polar orthorhombic (Pca21) ZrO2 with Ni on 9.38% of the cation sites and compensating vacancies on 4.69% of the O sites, stress-free, one quasi-random Zr29Ni3O61 cell, single domain, axis 1 the long one and 3 along the polarization as counted from fluorite | r2SCAN+rVV10 (remark: not checked against measurements) | elastic constant C44 54 GPa | elastic constant C55 64 GPa | elastic constant C66 78 GPa
rock-salt AlN doped with 4.17 at.% Lu (cation basis), stress-free, one quasi-random Al46Lu2N48 cell | r²SCAN (remark: not checked against measurements) | a lattice parameter 4.080 Å